Computed values

Crystal  Space group  System  Theory  Remark  Result
In2AsSb  Cm  Mg substituting for In (site 6 of 8), 1 in 24  HSE  doubtful: the cell isn't fully relaxed  computed HOMO-LUMO gap 0.000 eV
V2Mo2Al3  R-3m  (0001) surface, 12.3 Å film  SCAN+rVV10  -  electronic DOS in a window of about ±0.2 eV centered on the Fermi energy 0.740 states/eV per atom
Ga₂PbBr₆  R3  -  r²SCAN+D3(BJ)  -  m_e* 0.51 mₑ
ordered Ga₀.₅Al₀.₅Te  P-6m2  silicon at the gallium position, 1 in 8  HSE06+D3(BJ)  doubtful: it includes the strain energy of another functional's geometry  substitutional energy 1.9 eV